Simulation summary

At the hybrid DFT (HSE06) level, In₄AlN₃As₂ [Cm, #8] shows a DOS within ~0.2 eV of EF of 0.048 states/eV per atom.
According to HISS, Nb₂Se₃ [P2₁/m, #11] (shear strain of +4.5% between the [001] and [010] directions) has a DOS within ~0.2 eV of EF of 0.253 states/eV per atom, a strain energy per atom of 6.996 meV atom⁻¹ and a shear stress τ of 2.388 GPa.
According to HSE03, VCo [Pm3̄m, #221] (+3% uniaxial strain parallel to [111]) has a DOS within ~0.2 eV of EF of 0.274 states/eV per atom, a spin polarisation of the electronic states near the Fermi level of 54.46 % and a largest local magnetic moment (spin contribution) of 1.809 μB.
At the WC level, CoCuAl [I4mm] (-1.5% uniaxial strain along [100]) shows a DOS within ~0.2 eV of EF of 0.500 states/eV per atom and a Fermi-surface average of vF of 3.791 10⁵ m/s.
At the rMS-RPBEl level, Zr₄RuAu [P4/mmm, #123] shows a DOS within ~0.2 eV of EF of 0.597 states/eV per atom.
According to GFN1-xTB (tight binding), W5Se2 [I4/mmm] (remark: doubtful: it relaxed to a cell whose proportions differ from the given one's by over 8%) has a DOS within ~0.2 eV of EF of 0.672 states/eV per atom, an isotropic shear modulus μ (Hill approximation) of 28.10 GPa, an E_VRH of 75.56 GPa, an elastic modulus C11 of 165.1 GPa, an elastic modulus C12 of 53.88 GPa and an elastic modulus C13 of 54.68 GPa.
At the DFT (LDA) level, TaSe₂ [Fmm2, #42] (under biaxial strain of -2% in the (010) plane) shows a DOS within ~0.2 eV of EF of 0.817 states/eV per atom and a Fermi-surface average of vF of 2.635 10⁵ m/s.
At the DFT (r2SCAN) level, Pt7Ag [Fm-3m] shows a DOS within ~0.2 eV of EF of 1.291 states/eV per atom.
According to HSEsol, SrY₂S₃ [Immm, #71] has a DOS within ~0.2 eV of EF of 0.299 states/eV per atom.
According to DFT-PBEsol, Fe₃CoMnNi [P4mm, #99] (+1.6% biaxial strain in (001), no Poisson relaxation) has a DOS within ~0.2 eV of EF of 1.309 states/eV per atom, a spin polarisation of the electronic states near the Fermi level of -23.61 %, a largest local magnetic moment (spin contribution) of 2.778 μB and an average of the two in-plane principal stresses (tension taken as positive) of 6.371 GPa.
According to LDA+SOC, NaCl-type LuBi (-1% uniaxial strain parallel to [001]) has a DOS within ~0.2 eV of EF of 0.188 states/eV per atom and a Fermi-surface average of vF of 6.878 10⁵ m/s.
At the MS1 level, MgSc₂N [P6₃/mmc, #194] (under biaxial strain of +3% in the (0001) plane) shows a DOS within ~0.2 eV of EF of 0.902 states/eV per atom.
At the optB88-vdW level, LaFeSi [P4/nmm] (-3% biaxial strain in the (100) plane) shows a DOS within ~0.2 eV of EF of 0.912 states/eV per atom, a strain energy per atom of 17.59 meV atom⁻¹ and an average of the two in-plane principal stresses (tension taken as positive) of -4.966 GPa.
At the GFN1-xTB (tight binding) level, ZrWS₃Se [Pm, #6] (+4.5% uniaxial strain parallel to [001]) (remark: doubtful: it relaxed to a cell whose proportions differ from the given one's by over 8%) shows a DOS within ~0.2 eV of EF of 0.854 states/eV per atom, a strain energy per atom of 8.217 meV atom⁻¹ and a stress along the uniaxial loading direction (positive for tension) of 2.656 GPa.
According to DFT-PBEsol, Fe₃C [R3̄c, #167] (all spins aligned parallel) has a DOS within ~0.2 eV of EF of 0.840 states/eV per atom, a spin polarisation of the electronic states near the Fermi level of -43.90 % and a largest local magnetic moment (spin contribution) of 1.778 μB.
At the N12 level, ZrMoWN₃ [Imm2, #44] shows a DOS within ~0.2 eV of EF of 0.512 states/eV per atom.
At the DFT (r2SCAN) level, W₃Ni [Pm3̄n, #223] shows a DOS within ~0.2 eV of EF of 1.014 states/eV per atom.
According to DFT-PBEsol, Hf₅N₄ [I4/m, #87] (under biaxial strain of -3.6% in the (110) plane) (remark: doubtful: the k-mesh, or the interpolation on it, may be too coarse) has a DOS within ~0.2 eV of EF of 0.390 states/eV per atom.
According to SCAN, NiGe [P2₁3, #198] has a DOS within ~0.2 eV of EF of 0.384 states/eV per atom.
According to r²SCAN+rVV10, CaNiN [P42/mmc] has a DOS within ~0.2 eV of EF of 0.444 states/eV per atom.
According to DFT-PBEsol, HfAgZn₂ [Fm3̄m, #225] (using the LaAgZn₂ cell parameters) has a DOS within ~0.2 eV of EF of 0.515 states/eV per atom, a Fermi-surface average of vF of 5.351 10⁵ m/s, an isotropic shear modulus μ (Hill approximation) of 12.98 GPa, an E_VRH of 34.38 GPa, an elastic modulus C11 of 41.26 GPa and an elastic modulus C12 of 28.42 GPa.
At the PBEsol+SOC level, V₂AlB₂ [Cmmm, #65] (using the Mn₂AlB₂ cell parameters) shows a DOS within ~0.2 eV of EF of 0.868 states/eV per atom, a largest local magnetic moment (spin contribution) of 0.180 μB and a largest single-atom μ_orb (magnitude) of 0.001 μB.
According to DFT (r2SCAN), Nb5W4Co [P4/mmm] (-3% biaxial strain in the (100) plane) (remark: not the ground state; doubtful) has a DOS within ~0.2 eV of EF of 0.701 states/eV per atom, a strain energy per atom of 35.64 meV atom⁻¹ and an average of the two in-plane principal stresses (tension taken as positive) of -11.79 GPa.
According to DFT (r2SCAN), NiAs-type ScTe (shear strain of +1.5% between the [11̄00] and [112̄0] directions) has a DOS within ~0.2 eV of EF of 0.778 states/eV per atom, a strain energy per atom of 0.579 meV atom⁻¹ and a shear stress τ of 0.466 GPa.